Calculated properties

- reaction HI* + Cl* → HCl* + I* on Mo(110) precovered with 8.9 Cl per nm², 1.12 nm² cell: harmonic transition-state theory on RPBE//rev-vdW-DF2 (remark: the layer rearranges into a higher form than its reference, and a lower one may exist) log10 of the reverse rate coefficient in s⁻¹ per surface site at 300 °C, for unit coverages of the reacting species 3.4